{"compound": "near-interfacial V_O in an amorphous SiO2/InGaZnO4 bilayer, both layers amorphous", "system": "depth in a-InGaZnO4 = 2.2 Å, relative to interface 2", "method": "HISS", "remark": "one site in one model; the glass itself may hold the carrier; the defect moves or rebonds away from this site; an unsure charge correction; a lower structure may be missing; the same calculation in HSE06 missed its lab check", "thermodynamic transition level ε(+2/0) relative to the valence band maximum of amorphous InGaZnO4 [eV]": 3.36}